orthorhombic EuHfO3; DFT (PBEsol); energy to lift an f electron into the empty bands, in the Hubbard-I limit 2.7 eV
EuMoO3N [Cc]; DFT (PBEsol); energy to lift an f electron into the empty bands, in the Hubbard-I limit 7.8 eV
europium arsenate [I41/amd]; DFT (PBEsol); energy to lift an f electron into the empty bands, in the Hubbard-I limit 8.9 eV
Eu2HfO4Cl2 [I4/mmm]; DFT (PBEsol); energy to lift an f electron into the empty bands, in the Hubbard-I limit 8.3 eV